DFT-r2SCAN predicts that a Zn atom (bonded to 4 O; 2.94 Å from the defect) at interstitial H (charge +1; as a hydroxyl; nearest metals Ga at 2.5 Å, Zn at 2.5 Å, Zn at 2.7 Å, Ga at 2.7 Å and Ga at 2.8 Å) in glassy InGaZnO4 (remark: not checked against measurements; a learned potential made the glass; includes a lasting rearrangement of the glass; without the cell's charged background, about 0.2 eV higher per unit of positive charge; with the core hole its sign may differ) has a Zn 1s XPS binding energy shift (initial-state approximation) referenced to the mean of all Zn sites in the defect-free film of 0.38 eV and a change in the atom's initial-state Zn 1s binding energy on introducing the defect of 0.20 eV.
DFT-r2SCAN predicts that a Zn atom (bonded to 3 O; to 4 O without the defect; 1.65 Å from the defect) at an O vacancy (charge 0; the missing O was bonded to 1 Ga and 2 Zn; nearest metals Ga at 1.5 Å, Zn at 1.6 Å, Zn at 1.7 Å, Zn at 3.2 Å and Ga at 3.3 Å) in amorphous In-Ga-Zn oxide (In:Ga:Zn = 1:1:2) (remark: not checked against measurements; a learned potential made the glass; with the core hole its sign may differ) has a Zn 1s XPS binding energy shift (initial-state approximation) referenced to the mean of all Zn sites in the defect-free film of 0.70 eV and a change in the atom's initial-state Zn 1s binding energy on introducing the defect of 0.93 eV.
DFT-r2SCAN gives a Zn atom (bonded to 4 O; 2.91 Å from the defect) at an O vacancy holding one H (charge +1; as H on metal; the missing O was bonded to 1 In and 3 Zn; nearest metals Zn at 1.9 Å, In at 1.9 Å, Zn at 2.1 Å, Zn at 2.6 Å and Zn at 3.3 Å) in amorphous In-Zn oxide (In:Zn = 1:1) (remark: not checked against measurements; a learned potential made the glass; without the cell's charged background, about 0.2 eV higher per unit of positive charge; with the core hole its sign may differ) a Zn 1s XPS binding energy shift (initial-state approximation) referenced to the mean of all Zn sites in the defect-free film of 0.18 eV and a change in the atom's initial-state Zn 1s binding energy on introducing the defect of -0.05 eV.
DFT-r2SCAN predicts that a Zn atom (bonded to 4 O; 3.73 Å from the defect) at an O vacancy holding one H (charge -1; as H on metal; the missing O was bonded to 4 In; nearest metals In at 1.9 Å, In at 2.4 Å, In at 2.7 Å, In at 2.9 Å and In at 3.5 Å) in amorphous In-Ga-Zn oxide (In:Ga:Zn = 2:1:1) (remark: not checked against measurements; a learned potential made the glass; it may ionize in a larger cell; metals trap two of the electrons, and in HSE06 such forms are almost never as stable as charge +1; without the cell's charged background, about 0.2 eV higher per unit of positive charge; with the core hole its sign may differ) has a Zn 1s XPS binding energy shift (initial-state approximation) referenced to the mean of all Zn sites in the defect-free film of -0.11 eV and a change in the atom's initial-state Zn 1s binding energy on introducing the defect of -0.18 eV.
DFT-r2SCAN gives a Zn atom (bonded to 3 O; to 4 O without the defect; 2.36 Å from the defect) at an O vacancy (charge +2; the missing O was bonded to 1 Ga and 3 Zn; nearest metals Ga at 2.1 Å, Zn at 2.2 Å, Zn at 2.4 Å, Zn at 3.1 Å and Zn at 3.1 Å) in amorphous Ga-Zn oxide (Ga:Zn = 1:2) (remark: not checked against measurements; a learned potential made the glass; without the cell's charged background, about 0.2 eV higher per unit of positive charge; with the core hole its sign may differ) a Zn 1s XPS binding energy shift (initial-state approximation) referenced to the mean of all Zn sites in the defect-free film of 0.79 eV and a change in the atom's initial-state Zn 1s binding energy on introducing the defect of 0.83 eV.
DFT-r2SCAN gives a Zn atom (bonded to 4 O; 3.58 Å from the defect) at an O vacancy (charge 0; the missing O was bonded to 1 In, 1 Ga and 2 Zn; nearest metals Ga at 1.7 Å, In at 1.9 Å, Zn at 2.4 Å, Zn at 2.9 Å and Zn at 2.9 Å) in amorphous In-Ga-Zn oxide (In:Ga:Zn = 3:1:2) (remark: not checked against measurements; a learned potential made the glass; includes a lasting rearrangement of the glass; with the core hole its sign may differ) a Zn 1s XPS binding energy shift (initial-state approximation) referenced to the mean of all Zn sites in the defect-free film of 0.43 eV and a change in the atom's initial-state Zn 1s binding energy on introducing the defect of 0.41 eV.
DFT-r2SCAN predicts that a Zn atom (bonded to 4 O; to 5 O without the defect; 2.87 Å from the defect) at interstitial H (charge +1; as a hydroxyl; nearest metals Ga at 2.3 Å, Zn at 2.5 Å, In at 2.5 Å, Ga at 2.6 Å and Zn at 2.9 Å) in amorphous indium gallium zinc oxide with an atomic ratio of In:Ga:Zn = 2:1:2 (remark: not checked against measurements; a learned potential made the glass; without the cell's charged background, about 0.2 eV higher per unit of positive charge; with the core hole its sign may differ) has a Zn 1s XPS binding energy shift (initial-state approximation) referenced to the mean of all Zn sites in the defect-free film of 0.05 eV and a change in the atom's initial-state Zn 1s binding energy on introducing the defect of 0.09 eV.
DFT-r2SCAN predicts that a Zn atom (bonded to 4 O; 2.03 Å from the defect) at an O vacancy (charge +2; the missing O was bonded to 1 Ga and 3 Zn; nearest metals Zn at 2.0 Å, Zn at 2.3 Å, Zn at 2.5 Å, Ga at 3.2 Å and Ga at 3.2 Å) in amorphous Ga-Zn oxide (Ga:Zn = 1:1) (remark: not checked against measurements; a learned potential made the glass; includes a lasting rearrangement of the glass; without the cell's charged background, about 0.2 eV higher per unit of positive charge; with the core hole its sign may differ) has a Zn 1s XPS binding energy shift (initial-state approximation) referenced to the mean of all Zn sites in the defect-free film of 1.15 eV and a change in the atom's initial-state Zn 1s binding energy on introducing the defect of 0.82 eV.